DFT results

When SmZnPO (R-3m) is calculated with r2SCAN meta-GGA, the me* is 0.84 m_e.
When Cu6Zn6Sn (Immm, orthorhombic) is calculated with r2SCAN meta-GGA, the D(EF) is 0.22 per eV per atom.
When Sr6NiAu2 (R-3, rhombohedral) is calculated with r2SCAN meta-GGA, the avg. Bader vol. (Sr) is 33.8 Å^3, the avg. Bader vol. (Ni) is 56.8 Å^3 and the avg. Bader vol. (Au) is 51.4 Å^3.
When YSc2Mg2 (Cmcm, orthorhombic) is calculated with r2SCAN meta-GGA, the Y local moment is 0.15 μB.
When HgTe (P3221) is calculated with r²SCAN+rVV10, the in-plane (ab) electron effective mass is 0.42 m_e and the effective mass of electrons along the crystallographic c axis is 0.22 m_e. In the lab, HgTe (F-43m) shows an electron mass of 0.031 m_e (from low-temperature measurements). In the lab, HgTe (cubic, F-43m) shows an electron mass of 0.03 m_e.
When SrY4Au5 (P4/mmm, tetragonal) is calculated with r2SCAN meta-GGA, the bare conduction-electron plasma energy Ep is 4.52 eV, the lowest bare plasma energy over all polarisations is 3.06 eV, the lowest plasmon energy ħω_pl is 11.90 eV, the plasmonic FOM (−Re ε/Im ε) at 633 nm is 0.70, the solar absorptivity of the opaque material is 37 % and the visible light transmission (VLT) through a 10 nm film is 55 %.
When Si(SeO3)2 (P21/c, monoclinic) is calculated with r2SCAN meta-GGA, the heat of formation is -1.46 eV atom⁻¹.
We ran r2SCAN meta-GGA on EuPtSbO6 (P-31c, trigonal) and found that its magnitude of ms(Eu) with SOC is 6.03 μB and its net spin magnetic moment including spin–orbit interaction is 6.00 μB per formula unit.